DFT results

[PET-OMat-S (machine-learned potential)] CsZnAs in No. 12: volume = 34.4 A^3/atom
[HSE06 hybrid DFT] epsilon-Ti2N in P42/mnm, In substituting for Ti, 1 in 16: DOS within ~0.4 eV of EF = 0.370 states/eV per atom
[HSE06 hybrid DFT] NiCu5 in P-3m1, (10-10) surface, 8.7 Å film (remark: doubtful): E_vac − EF = 4.26 eV
[r2SCAN+SOC] La2Pt4AlGe3 in P-4m2, neutral Pt vacancy (site 1 of 3), 30-atom cell, from the pure elements (remark: doubtful: it includes the strain energy of another functional's geometry): formation enthalpy = 1.21 eV
[DFT-LDA] PbSn2S2Se in Cmc21 (remark: doubtful: it includes the strain energy of another functional's geometry): heat of formation = -0.47 eV/atom
[SevenNet-0 (machine-learned potential)] CaZrO3 in No. 148, (10-11)-oriented surface, thickness t = 9.2 Å: specific surface energy = 1.12 J/m^2
[WC] LaNiAgSi2 in No. 129, (100)-oriented surface, thickness t = 6.3 Å: E_vac − EF = 3.66 eV
[DFT-LDA] Ca2Ni4AlSi3 in P-4m2, neutral Si-on-Ni antisite (site 1 of 3), 30-atom cell, from the pure elements (remark: doubtful: it includes the strain energy of another functional's geometry): formation enthalpy = 0.31 eV
[OFR2] Pt7Ag2 in No. 162, Ni substituting for Pt (Ni_Pt) (next to 6 Ag and 6 Pt), substitution level 1/21: DOS within ~0.4 eV of EF = 1.141 states/eV per atom, total magnetization of the cell = 0.000 μ_B, maximum site-projected spin moment = 0.000 μ_B
[SevenNet-0 (machine-learned potential)] ordered Zn2PBr0.5Cl0.5 in No. 82: heat of formation = -0.50 eV/atom
[HSE06 hybrid DFT] WTiMo2Te8 in No. 187, Sb substituting for Te (Sb_Te) (site 1 of 4), substitution level 1/24: DOS within ~0.4 eV of EF = 0.217 states/eV per atom
[vdW-DF3-opt2] MoRu6Al5 in No. 71, (001)-oriented surface, thickness t = 6.3 Å: computed Eg = 0.00 eV
[SevenNet-l3i5 (machine-learned potential)] Y5Si3 in P63/mcm, Cu substituting for Si, 1 in 12: substitution energy E_sub = 1.48 eV
[MACE-MPA-0 (machine-learned potential)] GaSn2Sb in No. 122: heat of formation = 0.00 eV/atom
[r2SCAN meta-GGA] Sc4TiN5 in No. 139: heat of formation = -2.14 eV/atom
[PET-OMat-S (machine-learned potential)] MgMnAu2 in No. 225: heat of formation = -0.34 eV/atom
[SevenNet-0 (machine-learned potential)] Ge3Se5O in No. 1: polycrystalline shear wave velocity = 1.646 km/s, Debye temperature from elastic constants = 183.0 K
[HSE06 hybrid DFT] Sr2Pt2InSn3 in No. 8, (010)-oriented surface, thickness t = 4.4 Å (remark: doubtful): DOS within ~0.2 eV of EF = 0.391 states/eV per atom
[PBEsol+D3(BJ)] Rb6TeSe5 in P31m (remark: doubtful: it includes the strain energy of another functional's geometry): excess enthalpy over a mechanical mixture of P-62m RbSe and P-62m RbTe = 4.773 meV per atom
[r2SCAN+SOC] La2ScRh4P3 in No. 115: DOS within ~0.4 eV of EF = 0.544 states/eV per atom
[GGA-PBEsol] MnN in No. 87, (110)-oriented surface, thickness t = 10.5 Å: DOS within ~0.2 eV of EF = 0.740 states/eV per atom
[HSE06 hybrid DFT] Tl2ZrSe3 in P21/m: smallest interatomic separation = 2.590 Å
[HSE12] Sr4Zn3Ga in No. 25, neutral Ga self-interstitial (Ga_i), 32-atom supercell: DOS within ~0.4 eV of EF = 0.591 states/eV per atom
[PET-OMat-S (machine-learned potential)] Mg3LaY2Ir3 in No. 38: volume = 21.3 A^3/atom